Simulation summary

Crystal; Symmetry; Case; Method; Remark; Result; experimental value
TiFe6Ge6; Immm; -; DFT (r2SCAN); -; ΔHf -0.14 eV per atom; -
Zr2Ir2Al3Ga; Cm; +3% biaxial strain in the (010) plane; DFT-PBEsol; -; calculated Eg 0.00 eV; -
GaAl5P5As; P3m1; -2.4% biaxial strain in the (0001) plane; hybrid DFT (HSE06); -; CBM effective mass 0.31 m₀; -
W2RuCo; P4/mmm; -; DFT (LDA); -; ΔHf 0.01 eV per atom; -
VRu2TiN4; P3m1; -; DFT (r2SCAN); -; calculated Eg 0.00 eV; -
PdNiSn2; P4mm; +4.5% biaxial strain in the (001) plane; DFT (LDA); -; calculated Eg 0.00 eV; -
CsCl-type magnesium oxide; -; -; WC; -; CBM effective mass 0.27 m₀; -
Zn4SeTe2S; Cm; -; hybrid DFT (HSE06); -; calculated Eg 1.83 eV; -
In2Al2B3N7; Imm2; -; DFT-PBEsol; without LO-TO splitting; maximum zone-center phonon frequency (no LO-TO splitting) 1001 cm-1; -
orthorhombic dinickel silicide; -; -2.25% biaxial strain in the (100) plane; hybrid DFT (HSE06); -; calculated Eg 0.00 eV; unstrained Ni2Si (Pnma): band gap = 0 eV (metallic, no gap)
Mg2CdZnS4; P3m1; +2.4% biaxial strain in the (0001) plane; evGW@r2SCAN; -; calculated Eg 3.72 eV; -
FeCu2; Fmmm; +1.5% biaxial strain in the (001) plane; EAM (force field); not the ground state; V/N 12.0 A^3/atom; -
PbHg2SeTe2; Cm; -; DFT-PBEsol; -; CBM effective mass 0.16 m₀; -
Zr3TiC2In2; P3m1; -; DFT (r2SCAN); -; "mass density 6.791 g cm⁻³; avg. NN distance rNN 2.466 Å; lattice parameter a 3.310 Å; lattice parameter c 14.83 Å; In-site bond length averaged over the 12 nearest neighbours 3.229 Å"; -
HfCoPdIn; P-43m; -; DFT (r2SCAN); -; spin polarization near the Fermi level 29.10 %; -
SnHg3S4; P-43m; -; DFT-PBEsol; doubtful: the gap is so narrow that the bands may be inverted; CBM effective mass 0.28 m₀; -
HfTaCoSi2; I-4m2; -; MACE-MPA-0 (machine-learned potential); -; V/N 15.4 A^3/atom; -
SrAgTeF; P4/nmm; -; DFT-PBEsol; -; "C33 59.97 GPa; C44 27.42 GPa; Poisson's ratio (Hill) 0.310; longitudinal acoustic velocity (polycrystalline average) 3.607 km/s; shear sound speed (polycrystalline) 1.893 km/s; Debye temperature derived from elastic moduli 225.4 K"; -
VNiSb; P63/mmc; -; PBEsol+SOC; -; net magnetic moment μ 0.37 μB per atom; -
SrAsH; R3m; +1.5% biaxial strain in the (0001) plane; PET-OMat-S+D3(BJ) (machine-learned potential); -; "strain energy 2.039 meV per atom; mean in-plane stress (negative in compression) 0.965 GPa"; -
MgAuSb; F-43m; -2% biaxial strain in the (001) plane; hybrid DFT (HSE06); -; calculated Eg 0.00 eV; -
TaMo2Si2C5; P3m1; -; DFT (r2SCAN); -; V/N 12.1 A^3/atom; -
Ru5Cu2Ni; R-3m; -; BEEF-vdW; -; "density of states within about 0.2 eV of the Fermi energy 1.146 states/eV per atom; spin polarization near the Fermi level 10.85 %; maximum local spin moment 0.896 μ_B"; -
Sc2CuGe3; P-6m2; -; N12; -; density of states within about 0.2 eV of the Fermi energy 0.431 states/eV per atom; -